Computed values

When LaLuCu2O5 (Cm, no. 8) is calculated with hybrid DFT (HSE06) (remark: doubtful: it includes the strain energy of another functional's geometry), the energy relative to the composition-weighted average of La2Cu2O5 and Lu2Cu2O5 in their C2/m forms is 11.29 meV/atom.